Simulation summary

According to r2SCAN+rVV10, FeNiTe (P-3m1) has a lowest optical phonon at the zone centre (negative if imaginary) of 70.65 cm⁻¹.
According to HSE06+D3(BJ), HfSnPtS6 (P3m1, #156) has a theoretical widest gap near the Fermi level of 1.478 eV and a theoretical gap between filled and empty levels of 1.478 eV.
At the HSE06 level, Zn3Cd3SnGe5As12 (P1, #1) shows a theoretical band gap of 0.65 eV.
At the PET-OMAD-S (machine-learned potential) level, the Vac_Ge^0 defect in TiIrGe (Pnma, #62) (24-atom cell, μi = μi(pure element)) shows a formation energy of 2.67 eV.
According to LDA, Pd3Cd (Pm-3m, #221) has a density of states within about 0.4 eV of the Fermi level of 0.887 states/eV per atom.
According to r2SCAN+D3(BJ), ordered HfS1.2Se0.8 (C2/m, #12) has a theoretical smallest direct gap of 1.200 eV.
At the HSE06 level, Sc8CAs3S3 (R-3m, #166) shows a density of states within about 0.4 eV of the Fermi level of 0.420 states/eV per atom.
At the SevenNet-l3i5 (machine-learned potential) level, Mg substituting for Ca (6-fold site) in Ca4PdO6 (R-3c) (1 in 16) shows a substitution energy of 0.63 eV.
According to r2SCAN, the Sr_Sc defect in Sc4C3 (I-43d, #220) (1-in-16 replacement) has a lattice constant a of 7.310 Å, a mean distance from the doped site to its 3 nearest neighbours of 2.553 Å and a change in volume per atom of 3.826 %.
According to HSE06, SrSnS2 (Pmn21, #31) has a theoretical widest gap near the Fermi level of 1.153 eV and a theoretical gap between filled and empty levels of 1.153 eV.
According to PBEsol, Sn2Si4GeC (Pm, #6) has a density of states within about 0.4 eV of the Fermi level of 0.169 states/eV per atom and an energy of mixing from Sn2Ge5C and Sn2Si5C in the Pm structure of -8.176 meV/atom.
According to PBEsol, W3CrB4 (Imm2) has a bulk modulus of 349 GPa.
According to r2SCAN+SOC, the S_B defect in W2NiB2 (Immm, #71) (1-in-14 replacement) (remark: doubtful: it includes the strain energy of another functional's geometry) has a substitution energy of 3.51 eV.
At the HSE06 level, ordered Cd0.2Zn0.8S0.6Se0.4(1 0 0) surface (I-4m2, #119) (5.9 Å thick film) shows a theoretical band gap of 2.63 eV.
According to SOGGA, Ru5Rh (P-6m2, #187) has a density of states within about 0.2 eV of the Fermi level of 0.886 states/eV per atom.
According to PET-OMAD-S (machine-learned potential), ordered CsLiCd0.5Hg0.5Se2 (C222, #21) has a shear modulus (Hill average) of 14.08 GPa, a Young's modulus (Hill average) of 35.21 GPa, a highest zone-centre vibration of the computed cell of 314.9 cm⁻¹, an energy of mixing from CsLiHgSe2 and CsLiCdSe2 in the I-4m2 structure of 0.821 meV/atom, a Poisson's ratio (Hill average) of 0.250 and a longitudinal speed of sound in a polycrystal of 2.768 km/s.
According to SevenNet-l3i5 (machine-learned potential), Al substituting for Si (site 2 of 3) in SnGe12Si3 (P3m1) (1 in 9) has a substitution energy of 0.05 eV.
At the HSE06 level, Ca3PdIn3Ge2(10-10) surface (P-62m, #189) (12.6 Å thick film) shows a density of states within about 0.2 eV of the Fermi level of 0.413 states/eV per atom.
According to BEEF-vdW, the Nb_W defect in WIrO6 (Fm-3m, #225) (1-in-4 replacement) has a density of states within about 0.4 eV of the Fermi level of 0.515 states/eV per atom.
Experiment gives MnB2 (P6/mmm) an ordered moment of 2.6 μB (for Mn, 77 K). According to PBEsol, AlB2-type MnB2 (P6/mmm, #191) has a density of states within about 0.4 eV of the Fermi level of 0.266 states/eV per atom and a largest spin moment on one atom of 2.139 μB.
At the PBEsol level, SrPtAgGa2 (P4/nmm, #129) (remark: without LO-TO splitting) shows a highest zone-center phonon of 199 cm-1.
According to HISS, CsMnBr3 (P63/mmc, #194) (remark: not the ground state) has a theoretical band gap of 4.76 eV.
At the PET-OMat-S (machine-learned potential) level, the Al_La^0 defect in LaIrAl (Pnma, #62) (24-atom cell, μi = μi(pure element)) shows a formation energy of 1.08 eV.
According to r2SCAN, the Cd_Tl defect in TlHgAsS3 (Cmce, #64) (dopant: Cd, 12.5%) has a theoretical widest gap near the Fermi level of 0.791 eV and a theoretical gap between filled and empty levels of 0.000 eV.
According to OFR2, the Al_i^0 defect in LaInAl (P31m, #157) (27-atom cell, μi = μi(pure element)) (remark: doubtful: it includes the strain energy of another functional's geometry) has a formation energy of -1.13 eV.
According to PBEsol+DMFT, the Vac_Fe^0 defect (next to 8 Ni and 4 Pt) in Fe2CoPt2Ni3 (P4mm, #99) (32-atom simulation cell) has a largest lasting moment of a d shell in the paramagnet of 2.707 μB and a largest instantaneous moment of a d shell of 2.891 μB.
According to PBEsol, Fe(10-10) surface (P6/mmm, #191) (7.8 Å thick film) (remark: doubtful) has a mean distance to the nearest neighbour of 2.300 Å, a distance between the film's outermost nuclei of 6.545 Å and a shortest distance between two atoms of 2.213 Å.
At the PBEsol+D4 level, the (001) surface of AmP (Fm-3m) (11.3 Å film) shows a magnetic moment of 3.00 μB/atom.
At the HSE06 level, the (110) surface of CrGeO4 (I41md) (6.6 Å film) (remark: doubtful: the run may have ended in a false, metastable or unconverged electronic or spin state) shows a theoretical band gap of 0.00 eV.
According to PBEsol, F substituting for O in Cu6ZnO8 (I4/mmm) (1 in 16) has a density of states within about 0.4 eV of the Fermi level of 0.479 states/eV per atom.
According to PBEsol, Mg2AgGaSe4 (I-42m, #121) has a formation energy of -0.81 eV/atom.
At the HSE06 level, Tb2Pd2In (P4/mbm, #127) shows a theoretical band gap of 0.00 eV.